Calculated properties

Within r2SCAN+rVV10, tetragonal (P42/nmc) ZrO2:La with La at a cation-site fraction of 6.25% and compensating V_O at an O-site fraction of 1.56% (polar-phase (001) in-plane lattice, ε∥ = -2%, this phase in its lowest-energy epitaxial orientation, single quasirandom Zr30La2O63 supercell) is found to have a Born effective charge Z* of La (average) of 4.29 e, a Born effective charge Z* of Zr (average) of 5.41 e and a Born effective charge Z* of O (average) of -2.71 e.

monoclinic (P21/c) Hf0.5Zr0.5O2 with La on 18.8% of the cation sites and compensating vacancies on 4.69% of the O sites (stress-free, one quasi-random Hf13Zr13La6O61 cell) was studied in r2SCAN+rVV10, where its Born effective charge Z* of La (average) equals 4.24 e, its Born effective charge Z* of Hf (average) equals 5.11 e, its Born effective charge Z* of Zr (average) equals 5.14 e and its Born effective charge Z* of O (average) equals -2.60 e.

Within r2SCAN+rVV10, tetragonal (P42/nmc) HfO2:La with La at a cation-site fraction of 6.25% and compensating V_O at an O-site fraction of 1.56% (polar-phase (111) in-plane lattice, ε∥ = +1%, this phase in its lowest-energy epitaxial orientation, single quasirandom Hf30La2O63 supercell) (remark: the tetragonal cell is distorted, and is tetragonal only on average) is found to have a Born effective charge Z* of La (average) of 4.22 e, a Born effective charge Z* of Hf (average) of 5.20 e and a Born effective charge Z* of O (average) of -2.61 e.

La/Ta co-substituted Pca2₁ Hf0.5Zr0.5O2 (La on 3.12% of cation sites, Ta on 3.12% of cation sites) (unstressed, disorder represented by a single Hf15Zr15LaTaO64 quasirandom cell) was studied in r2SCAN+rVV10, where its Born effective charge Z* of La (average) equals 4.34 e, its Born effective charge Z* of Hf (average) equals 5.26 e, its Born effective charge Z* of Zr (average) equals 5.33 e, its Born effective charge Z* of Ta (average) equals 6.23 e and its Born effective charge Z* of O (average) equals -2.65 e.